Computed values

| crystal | symmetry | case | method | remark | result | expt. |
|---|---|---|---|---|---|---|
| Sn$_{2}$CuAu | P$\bar{6}$m2 | +0.8% (0001) biaxial strain | DFT (PBE) | - | DOS within ~0.2 eV of E$_{F}$ 0.361 states/eV per atom; strain energy E$_{s}$ 0.967 meV atom⁻¹; mean in-plane stress σ$_{∥}$ (positive = tensile) 1.006 GPa | - |
| NiCoRu$_{2}$ | R$\bar{3}$m | - | MACE-MPA-0 (machine-learned potential) | - | Voigt–Reuss–Hill shear modulus 128.3 GPa; Hill Young's modulus E$_{H}$ 327.5 GPa; elastic stiffness coefficient c$_{11}$ 454.8 GPa; elastic stiffness coefficient c$_{12}$ 185.5 GPa; elastic stiffness coefficient c$_{13}$ 128.3 GPa; elastic stiffness coefficient c$_{33}$ 408.5 GPa | - |
| MnTe$_{2}$ | P6$_{3}$/mmc | - | DFT-LDA | - | DOS within ~0.2 eV of E$_{F}$ 0.589 states/eV per atom; spin polarization around the Fermi energy 65.81 %; maximum atom-resolved spin moment 1.366 Bohr magnetons | MnTe2 (pyrite, Pa-3): ordered moment = 5 μB (for Mn) |
| Si3GeSn2 | Imm2 | +0.5% biaxial strain in the (001) plane | DFT (PBEsol) | - | mean atomic volume 25.0 Å^3/atom | - |
| wurtzite CdS | - | +6.75% shear deformation between [0001] and [1$\bar{1}$00] | DFT (PBEsol) | - | average electron effective mass 0.12 m_e | unstrained CdS (P63mc): electron mass = 0.2 m_e (300 K) |
| B$_{2}$PN | P$\bar{4}$m2 | -1.6% (001) biaxial strain | DFT (PBEsol) | - | strain perpendicular to the (001) plane 0.751 % | - |
| Ti$_{2}$PBr | P$\bar{6}$m2 | +2% equibiaxial strain in (0001), other strain components zero | PET-OMAD-S (machine-learned potential) | - | strain energy E$_{s}$ 6.315 meV atom⁻¹; mean in-plane stress σ$_{∥}$ (positive = tensile) 2.807 GPa | - |
| Sn$_{4}$Se$_{3}$STe$_{4}$ | - | two-dimensional crystal, in-plane strain: -1%, biaxial | DFT (PBE) | doubtful | E$_{vac}$ − E$_{F}$ 5.33 eV | - |